DFT results

crystal	symmetry	functional	remark	calculated band gap [eV]
P1 S1 Tb1	Pnma, orthorhombic	hybrid DFT (HSE06)	4f levels left out	0.94